First-principles data

When CuRb2Br4 (P4/mmm) is calculated with r²SCAN+U+rVV10, the mean spins with what they induce (Cu) is 1 μB. We ran r²SCAN on Cr4AlAgS8 (F-43m) and found that its mean spins with what they induce (Cr) is 3 μB. When NiY2F8 (C2/m) is calculated with r²SCAN+U, the mean spins with what they induce (Ni) is 2 μB. When Cs4MoF7 (C2/m) is calculated with r²SCAN+U, the mean spins with what they induce (Mo) is 3 μB. When MnTl4Cl6 (P4/mnc) is calculated with r²SCAN+U+rVV10, the mean spins with what they induce (Mn) is 5 μB. We ran r²SCAN+U on Eu2SrI6 (P-31m) and found that its mean spins with what they induce (Eu) is 6.96 μB. We ran r²SCAN on In2Ir3V (P4/mmm) and found that its mean spins with what they induce (V) is 0.95 μB. We ran r²SCAN on InTi2Sc (Ama2) and found that its mean spins with what they induce (Sc) is 0.55 μB. We ran r²SCAN on AlFeCoO4 (P4_122) and found that its mean spins with what they induce (Co) is 2.86 μB and its mean spins with what they induce (Fe) is 4.85 μB. When double perovskite IrCaBa2O6 is calculated with r²SCAN, the mean spins with what they induce (Ir) is 2.82 μB. When VSn3Ba4O12 (I4/mmm) is calculated with r²SCAN+U, the mean spins with what they induce (V) is 1 μB. When Al3FeZn2O8 (R-3m) is calculated with r²SCAN+U, the mean spins with what they induce (Fe) is 5 μB. When Al10Mn (Fd-3m) is calculated with r²SCAN, the mean spins with what they induce (Mn) is 1.96 μB. When AlZnV2 (P4/mmm) is calculated with r²SCAN (remark: With all its spins parallel, the crystal lies 146 meV per spin above this order in r2SCAN, which is far less than in the model. So its spins don't follow the model, and none of these values can be relied on), the mean spins with what they induce (V) is 1.72 μB. We ran r²SCAN on IrNi8S8 (Fm-3m) and found that its mean spins with what they induce (Ni) is 0.43 μB. When MoNa2RbF6 (Pnnm) is calculated with r²SCAN+U, the mean spins with what they induce (Mo) is 3 μB. We ran r²SCAN on FeCaSi3 (I4mm) and found that its mean spins with what they induce (Fe) is 0.76 μB. We ran r²SCAN on MnMgGeO4 (Imma) and found that its mean spins with what they induce (Mn) is 4.95 μB. When MnPrO3 (Pnma) is calculated with r²SCAN, the mean spins with what they induce (Mn) is 3.99 μB. We ran r²SCAN+U on Ti3NiBi2Pb2O12 (P1) and found that its mean spins with what they induce (Ni) is 2 μB. We ran r²SCAN on V3ScCs2F12 (R-3m) and found that its mean spins with what they induce (V) is 2.67 μB. When Bi2AgF8 (C2/m) is calculated with r²SCAN, the mean spins with what they induce (Ag) is 1 μB. We ran r²SCAN+U+rVV10 on MnTl2NaBr5 (Cmc2_1) and found that its mean spins with what they induce (Mn) is 5 μB. When PtRhV2 (P4/mmm) is calculated with r²SCAN (remark: With all its spins parallel, the crystal lies 12 meV per spin above this order in r2SCAN, which is far less than in the model. So its spins don't follow the model, and none of these values can be relied on), the mean spins with what they induce (V) is 0.77 μB.